Formula	Case	Method	Remark	Zero-phonon line for electron capture in charge state 0 [eV]	Lattice relaxation energy for electron capture by the 0 charge state [eV]	Mean phonon energy ħω for electron capture at q = 0 [meV]	Lower limit on the Huang–Rhys factor for electron capture by a center of charge 0	Classical ΔE_b for nonradiative electron capture at charge 0 [eV]	Luminescence band maximum for radiative capture of an electron by the defect with charge 0 [eV]
corundum (Al2O3)	Be on the Al site (Be(Al))	hybrid DFT (HSE06)	not checked against measurements	6.91	1.40	79	17.8	5.44	5.51